perovskite SrTiO3, (110) film clamped to the lattice of BaSnO3, space group Cc by r2SCAN+rVV10 (remark: not checked against measurements) → O contribution to the valence band maximum 0.97, normalised weight w_Ti at the conduction band edge 0.87, normalised weight w_O at the conduction band edge 0.10
TiO₂ in the rutile structure with Ti partially replaced by La and P (1 and 1, respectively, in 8 formula units), minimum-energy configuration among those examined, symmetry P1, at zero applied stress by r2SCAN+rVV10 (remark: not checked against measurements; the rutile cell is partly reconstructed) → O contribution to the valence band maximum 0.95, normalised weight w_Ti at the conduction band edge 0.92, normalised weight w_O at the conduction band edge 0.07
rutile TiO₂ with 4 In_Ti and 2 V_O per 8-f.u. cell, lowest arrangement found, stress-free, space group Imma by r2SCAN+rVV10 (remark: not checked against measurements; the rutile cell is probably only metastable) → O contribution to the valence band maximum 0.96, normalised weight w_Ti at the conduction band edge 0.83, normalised weight w_O at the conduction band edge 0.12, normalised weight w_In at the conduction band edge 0.05
r-TiO₂ (rutile phase), (110) film clamped to the lattice of MoO2, space group Imma by r2SCAN+rVV10 (remark: not checked against measurements) → O contribution to the valence band maximum 0.93, Ti contribution to the valence band maximum 0.07, normalised weight w_Ti at the conduction band edge 0.93, normalised weight w_O at the conduction band edge 0.07
anatase TiO₂:Sn (6 Sn_Ti per 8 f.u.), single stress-free SQS cell, C2/m by r2SCAN+rVV10 (remark: not checked against measurements) → O contribution to the valence band maximum 0.96, normalised weight w_O at the conduction band edge 0.48, normalised weight w_Sn at the conduction band edge 0.45, normalised weight w_Ti at the conduction band edge 0.07
rutile TiO2 with 1 Si for Ti in 8 formula units, (110) film at +2% biaxial strain, space group C2 by r2SCAN+rVV10 (remark: not checked against measurements; for one orientation of the dopants) → O contribution to the valence band maximum 0.98, normalised weight w_Ti at the conduction band edge 0.93, normalised weight w_O at the conduction band edge 0.06
anatase cell of 12 TiO₂ units in which yttrium replaces 2 of the titanium atoms and 1 oxygen atom is missing, minimum-energy configuration among those examined, symmetry P1, at zero applied stress by r2SCAN+rVV10 (remark: not checked against measurements) → O contribution to the valence band maximum 0.94, normalised weight w_Ti at the conduction band edge 0.92, normalised weight w_O at the conduction band edge 0.07
Sn-substituted rutile TiO₂ (1 Sn_Ti per 8-f.u. cell), Cm phase under (110) epitaxial strain to match SnO₂ by r2SCAN+rVV10 (remark: not checked against measurements) → O contribution to the valence band maximum 0.99, normalised weight w_Ti at the conduction band edge 0.87, normalised weight w_O at the conduction band edge 0.08, normalised weight w_Sn at the conduction band edge 0.05
perovskite SrHfO3 with 1 Mg for Hf and 1 O vacancy in 8 formula units, lowest arrangement found, stress-free, space group P1 by r2SCAN+rVV10 (remark: not checked against measurements) → O contribution to the valence band maximum 0.94, normalised weight w_Hf at the conduction band edge 0.34, normalised weight w_O at the conduction band edge 0.33, normalised weight w_Sr at the conduction band edge 0.29
Al-doped SrTiO₃ perovskite with 1 Al on Ti sites and 1 interstitial hydrogen per 8 f.u., minimum-energy configuration among those examined, symmetry P1, at zero applied stress by r2SCAN+rVV10 (remark: not checked against measurements) → O contribution to the valence band maximum 0.97, normalised weight w_Ti at the conduction band edge 0.95
anatase TiO2 with 1 Ga for Ti and 1 interstitial Li in 16 formula units, lowest arrangement found, stress-free, space group C2 by r2SCAN+rVV10 (remark: not checked against measurements) → O contribution to the valence band maximum 0.97, normalised weight w_Ti at the conduction band edge 0.98
perovskite SrTiO3 with 3 Y for Sr and 3 Al for Ti in 8 formula units, one quasi-random cell, stress-free, space group P1 by r2SCAN+rVV10 (remark: not checked against measurements) → O contribution to the valence band maximum 0.94, normalised weight w_Ti at the conduction band edge 0.94
rutile-structured TiO₂ with 2 scandium substituted for titanium and 1 missing oxygen atom per 8 formula units, most stable configuration found, (110)-oriented film, +2% in-plane biaxial strain, Imm2 symmetry by r2SCAN+rVV10 (remark: not checked against measurements; for one orientation of the dopants) → O contribution to the valence band maximum 0.99, normalised weight w_Ti at the conduction band edge 0.91, normalised weight w_O at the conduction band edge 0.07
In/Nb-substituted SrTiO₃ in the perovskite structure (1 Ti-site In and 1 Ti-site Nb per 4 f.u.), minimum-energy configuration among those examined, symmetry P1, at zero applied stress by r2SCAN+rVV10 (remark: not checked against measurements) → O contribution to the valence band maximum 0.98, normalised weight w_Ti at the conduction band edge 0.90, normalised weight w_O at the conduction band edge 0.07
SrHfO₃ perovskite (2 Al_Hf + 1 O vacancy per 8 f.u.), lowest arrangement found, stress-free, space group Amm2 by r2SCAN+rVV10 (remark: not checked against measurements) → O contribution to the valence band maximum 0.97, normalised weight w_O at the conduction band edge 0.35, normalised weight w_Sr at the conduction band edge 0.34, normalised weight w_Hf at the conduction band edge 0.23, normalised weight w_Al at the conduction band edge 0.08
anatase cell of 12 TiO₂ units in which lanthanum replaces 2 of the titanium atoms and 1 oxygen atom is missing, minimum-energy configuration among those examined, symmetry P1, at zero applied stress by r2SCAN+rVV10 (remark: not checked against measurements; the anatase cell is partly reconstructed) → O contribution to the valence band maximum 0.94, Ti contribution to the valence band maximum 0.05, normalised weight w_Ti at the conduction band edge 0.93, normalised weight w_O at the conduction band edge 0.06
Te-substituted rutile TiO₂ (3 Te_Ti per 8-f.u. cell), SQS, no configurational averaging, zero stress, space group: C2 by r2SCAN+rVV10 (remark: not checked against measurements) → O contribution to the valence band maximum 0.66, Te contribution to the valence band maximum 0.24, Ti contribution to the valence band maximum 0.10, normalised weight w_Ti at the conduction band edge 0.89, normalised weight w_O at the conduction band edge 0.07
Ruddlesden-Popper Sr3Ti2O7 with 2 La for Sr and 2 Na for Sr in 2 formula units, lowest arrangement found, stress-free, space group Cc by r2SCAN+rVV10 (remark: not checked against measurements) → O contribution to the valence band maximum 0.96, normalised weight w_Ti at the conduction band edge 0.95
SrSnO₃ with the perovskite structure, coherent (001) layer, biaxial misfit strain um = 0%, Pnma phase by r2SCAN+rVV10 (remark: not checked against measurements) → O contribution to the valence band maximum 0.95, normalised weight w_O at the conduction band edge 0.49, normalised weight w_Sn at the conduction band edge 0.46
anatase TiO2 with 2 In for Ti and 1 O vacancy in 16 formula units, lowest arrangement found, stress-free, space group Pm by r2SCAN+rVV10 (remark: not checked against measurements) → O contribution to the valence band maximum 0.95, normalised weight w_Ti at the conduction band edge 0.98
anatase cell of 8 TiO₂ units in which dysprosium replaces 2 of the titanium atoms and 1 oxygen atom is missing, minimum-energy configuration among those examined, symmetry P1, at zero applied stress by r2SCAN+rVV10 (remark: not checked against measurements; the anatase cell is probably only metastable; the anatase cell is partly reconstructed; 4f levels left out) → O contribution to the valence band maximum 0.90, Ti contribution to the valence band maximum 0.06, normalised weight w_Ti at the conduction band edge 0.94, normalised weight w_O at the conduction band edge 0.05
perovskite LaScO3, (001) film at -2% biaxial strain, space group P21/m by r2SCAN+rVV10 (remark: not checked against measurements) → O contribution to the valence band maximum 0.96, normalised weight w_Sc at the conduction band edge 0.58, normalised weight w_La at the conduction band edge 0.37
rutile-structured TiO₂ with 2 yttrium substituted for titanium and 1 missing oxygen atom per 8 formula units, RuO₂-clamped (110) epitaxial film, most stable arrangement identified, space group Cm by r2SCAN+rVV10 (remark: not checked against measurements; the rutile cell is partly reconstructed; for one orientation of the dopants) → O contribution to the valence band maximum 0.96, normalised weight w_Ti at the conduction band edge 0.93, normalised weight w_O at the conduction band edge 0.07
MgO:Be (rock salt, 2 Be_Mg in 16 f.u.), single SQS, (001) film coherently strained to TiN, space group P1 by r2SCAN+rVV10 (remark: not checked against measurements) → O contribution to the valence band maximum 0.97, normalised weight w_O at the conduction band edge 0.50, normalised weight w_Mg at the conduction band edge 0.40, normalised weight w_Be at the conduction band edge 0.10
SrHfO₃ with the perovskite structure, coherent (001) layer, biaxial misfit strain um = 0%, Pnma phase by r2SCAN+rVV10 (remark: not checked against measurements) → O contribution to the valence band maximum 0.93, normalised weight w_Hf at the conduction band edge 0.83, normalised weight w_Sr at the conduction band edge 0.11, normalised weight w_O at the conduction band edge 0.06
Sr₄Ti₃O₁₀ in the Ruddlesden-Popper structure, (001) film at -3% biaxial strain, space group Cmce by r2SCAN+rVV10 (remark: not checked against measurements; the Ruddlesden-Popper cell can't hold tilts that may lower it) → O contribution to the valence band maximum 0.96, normalised weight w_Ti at the conduction band edge 0.95
Sn-substituted rutile TiO₂ (2 Sn_Ti per 8-f.u. cell), SQS, no configurational averaging, zero stress, space group: P1 by r2SCAN+rVV10 (remark: not checked against measurements) → O contribution to the valence band maximum 0.99, normalised weight w_Ti at the conduction band edge 0.86, normalised weight w_O at the conduction band edge 0.08, normalised weight w_Sn at the conduction band edge 0.05
a (001) superlattice of rutile TiO2 and SiO2, 2 and 1 cation planes in turn, stress-free, space group P21/c by r2SCAN+rVV10 (remark: not checked against measurements) → O contribution to the valence band maximum 0.98, normalised weight w_Ti at the conduction band edge 0.88, normalised weight w_O at the conduction band edge 0.07, normalised weight w_Si at the conduction band edge 0.05
SrTiO₃–BaTiO₃ perovskite superlattice with (001) orientation, 1 and 3 cation planes in turn, stress-free, space group Cm by r2SCAN+rVV10 (remark: not checked against measurements) → O contribution to the valence band maximum 0.99, normalised weight w_Ti at the conduction band edge 0.91, normalised weight w_O at the conduction band edge 0.08
anatase TiO2 with 2 In for Ti and 2 Ta for Ti in 8 formula units, lowest arrangement found, stress-free, space group P-1 by r2SCAN+rVV10 (remark: not checked against measurements) → O contribution to the valence band maximum 0.95, normalised weight w_Ti at the conduction band edge 0.95, normalised weight w_O at the conduction band edge 0.05
perovskite BaSnO3, (110) film at -2% biaxial strain, space group Cmmm by r2SCAN+rVV10 (remark: not checked against measurements; functionals give different space groups) → O contribution to the valence band maximum 0.99, normalised weight w_Sn at the conduction band edge 0.70, normalised weight w_O at the conduction band edge 0.30
anatase TiO2 with 2 Pb for Ti and 2 O vacancies in 8 formula units, lowest arrangement found, stress-free, space group P-1 by DFT (PBEsol) (remark: not checked against measurements; the anatase cell is probably only metastable) → O contribution to the valence band maximum 0.66, Pb contribution to the valence band maximum 0.27, Ti contribution to the valence band maximum 0.07, normalised weight w_Ti at the conduction band edge 0.97